Simulation summary

## amorphous In-Ga-Zn-O (In:Ga:Zn = 2:1:3), O atom (bonded to 3 In and 1 Zn at 1.94 to 2.44 Å), defect-free, quenched sample 7
LAK on r²SCAN geometries results
remark: such values missed their lab check; a learned potential made the glass
¹⁷O C_Q: 3.88 MHz

## pristine (0001) facet of α-phase Al2O3, surface Al atom (bonded to 3 O, and to C of the adsorbate; 0.5 Å above the adsorbate-free surface's top heavy atom) beside intact adsorbed C2H2, coverage 0.73 per nm²
r²SCAN on r²SCAN+rVV10 geometries results
initial-state Bader charge of Al (no core hole): 2.43 e
Q_Bader of Al (final state, incl. core-hole charge): 2.79 e